{"compound": "pristine (-111) facet of m-HfO2", "system": "intact adsorbed NMe3, coverage 0.76 per nm²", "method": "r2SCAN on r2SCAN+rVV10 geometries", "shift of the vacuum level by the adsorbate (relative to the adsorbate-free surface) [eV]": -0.73}